{"formula": "amorphous InGaZnO4 with 6.9 OH/nm²", "case": "band of the twist of SiH2 bonded to two O (mixed with the bend of OH bonded to two Zn; one mode per cell) at the reacting site after the step O-H* + O-SiH3* → (O)2SiH2* + H2 (earlier: SiH3(NiPr2) binds at O-H and loses NiPr2 as HNiPr2), 1.2 nm² supercell", "xc": "PBEsol", "remark": "such values missed their lab check in r2SCAN+rVV10; one small patch, and a learned potential made the glass; the product may have lower forms", "harmonic wavenumber [cm-1]": 700}
{"formula": "OH-terminated α-cristobalite SiO2(101) with 4.9 single Si-OH groups per nm²", "case": "band of the C-C stretch of CH bonded to two C and Mg (mixed with the bend of CH bonded to two C and Mg; the higher in wavenumber of 2 such; 2 modes per cell) at the reacting site after the step O-SiMe3* + MgCp2 → O-Mg(C5H5)* + Si(C5H5)Me3 (earlier: SiMe3(NMe2) binds at O-H and loses NMe2 as HNMe2), 1.6 nm² supercell", "xc": "rev-vdW-DF2", "remark": "such values missed their lab check in r2SCAN+rVV10; the product may have lower forms", "harmonic wavenumber (intensity-weighted mean) [cm-1]": 1344}